Calculated properties

When Ca2Zn3Pb6(010) surface [No. 63] is calculated with r2SCAN, the WF is 4.0 eV. When V5Ge2B [No. 140] is calculated with r2SCAN, the atomic volume is 12 Å3/atom.